Computed values

| Crystal | System | Method | Remark | Difference in cell dipole moment, after minus before adsorption (positive if its positive end points outward) [e Å] | ΔE_ZPE of adsorption [eV] |
|---|---|---|---|---|---|
| non-crystalline HfO2 with 6.7 surface OH groups per square nanometer | H2O adsorbed on a full inhibitor layer of methanethiol (bound by MeSH + OH* → CH3S* + H2O; 3.3 per nm²), 1.19 nm² cell | r2SCAN+rVV10 | one patch of a glass that a learned potential made | 0.05 | 0.10 |